[r²SCAN] Au5In3Rb2 (#12), (210) facet: surface energy = 0.45 J/m2
[linear response in r2SCAN] CoErIn5 (#123): electron-phonon coupling λ in r2SCAN = 0.21